Calculated properties

IrTi₂ in I4/mmm, no. 139 by GGA-PBEsol => C13 145.1 GPa, C33 275.2 GPa, C44 129.9 GPa, Poisson's ratio from the Hill-averaged bulk and shear moduli 0.274, aggregate compressional wave velocity VP 5.615 km/s, shear sound speed (polycrystalline) 3.134 km/s
CaLuZn in I4mm by GGA-PBEsol => C13 27.77 GPa, C33 66.36 GPa, C44 29.50 GPa, isotropically averaged Drude plasma energy 3.107 eV, ab-plane unscreened plasma frequency 3.164 eV, c-axis unscreened plasma energy 2.992 eV
ordered Ga₀.₄Al₀.₆N in R3m, no. 160 by GGA-PBEsol => C13 84.38 GPa, C33 420.0 GPa, C44 97.39 GPa, Poisson's ratio from the Hill-averaged bulk and shear moduli 0.258, empirical-model Hv 17.12 GPa, aggregate compressional wave velocity VP 8.842 km/s
TaPt in P4/mmm by GGA-PBEsol => C13 191.7 GPa, C33 463.9 GPa, C44 169.4 GPa, isotropically averaged Drude plasma energy 6.575 eV, ab-plane unscreened plasma frequency 6.740 eV, c-axis unscreened plasma energy 6.234 eV
ordered Ba₀.₅Sr₀.₅Te in R3m, no. 160 by GGA-PBEsol => C13 21.13 GPa, C33 67.57 GPa, C44 21.87 GPa, Poisson's ratio from the Hill-averaged bulk and shear moduli 0.275, aggregate compressional wave velocity VP 3.316 km/s, shear sound speed (polycrystalline) 1.848 km/s
AlInO₃ in R3c, no. 161 by r²SCAN => C13 93.63 GPa, C33 266.5 GPa, C44 100.1 GPa, Poisson's ratio from the Hill-averaged bulk and shear moduli 0.259, aggregate compressional wave velocity VP 7.370 km/s, shear sound speed (polycrystalline) 4.204 km/s
AuSiP2 in P-4m2 by DFT-LDA => C13 95.42 GPa, C33 182.4 GPa, C44 55.73 GPa, Poisson's ratio from the Hill-averaged bulk and shear moduli 0.347, aggregate compressional wave velocity VP 4.991 km/s, shear sound speed (polycrystalline) 2.413 km/s
Cs2AuH in R-3m by GGA-PBEsol => C13 7.29 GPa, C33 16.33 GPa, C44 8.89 GPa, Poisson's ratio from the Hill-averaged bulk and shear moduli 0.266, aggregate compressional wave velocity VP 1.753 km/s, shear sound speed (polycrystalline) 0.990 km/s